We ran transition-state theory on rev-vdW-DF2//r2SCAN+rVV10 (no better than guessing on published processes) on the initial uptake of HfCl4 after the inhibitor 1-hexene (100 Pa; a layer with a one-molecule gap in each cell wherever it stays) on clean (110) surface of tungsten in comparison with amorphous SiO2 bearing 4.1 OH per square nanometer (precursor pressure at the surface 10 Pa) (remark: this method missed its lab check on sticking probabilities; first steps on ideal surfaces, not a film's selectivity; one patch of a glass that a learned potential made; the limits are for a further step that takes 1 s or no time; the slab has a lower form; this approach missed its lab check on selectivity; uptake on SiO2 is rough; uptake on W(110) is rough) and found that its lower limit of log10 of the uptake rate on W(110) over that on SiO2 (150 °C) is -2.9, its lower limit of log10 of the uptake rate on W(110) over that on SiO2 (250 °C) is -5.4, its lower limit of log10 of the uptake rate on W(110) over that on SiO2 (350 °C) is -6.7, its upper limit of log10 of the uptake rate on W(110) over that on SiO2 (150 °C) is -1.5, its upper limit of log10 of the uptake rate on W(110) over that on SiO2 (250 °C) is -1.6 and its upper limit of log10 of the uptake rate on W(110) over that on SiO2 (350 °C) is -1.4.